Crystal & Symmetry & System & Theory & Remark & Result \\
\hline
Ag2Ca & Imma & hafnium on the calcium site, on 1 of 8 sublattice sites & DFT (LDA) & doubtful: it includes the strain energy of another functional's geometry & substitutional energy 1.77 eV \\
Heusler Co2FeGe & Fm-3m & aluminum on the iron site, on 1 of 8 sublattice sites & PBEsol+DMFT & - & largest long-lived d-shell local moment in the paramagnetic state 2.563 μ_B; largest instantaneous d-electron local moment 2.752 μ_B \\
Al2GaCo3 & P4/mmm & - & MACE-MPA-0 (machine-learned potential) & - & shear modulus (VRH average) 103.1 GPa; Young's modulus E in the Hill approximation 261.1 GPa; C11 285.3 GPa; C12 137.2 GPa; C13 136.6 GPa; C33 282.9 GPa \\
Ag6YMg5(001) surface & P2/m & d_slab = 21.3 Å & DFT (r2SCAN) & - & surface energy γ 0.92 J m⁻² \\
ordered Al0.625In0.125Ga0.25Te0.5Se0.5 & Pm & - & HSE06+D3 & - & average volume per atom 28.8 Å3/atom \\
GdMg3 & Fm-3m & yttrium on the gadolinium site, on 1 of 8 sublattice sites & DFT-PBEsol & not the ground state & substitutional energy -0.03 eV \\
InYSe3 & R3m & sulfur on the selenium site (next to 1 In), on 1 of 21 sublattice sites & r²SCAN+D3(BJ) & - & a 4.132 Å; c-axis lattice parameter 28.89 Å; avg. dopant–NN distance 2.434 Å; change in average atomic volume -0.577 % \\
Rh2Co & - & (0001) film, about 13 Å thick ({111} on the underlying cubic axes) & MS-PBEl & - & net magnetic moment μ 0.72 μ_B/atom \\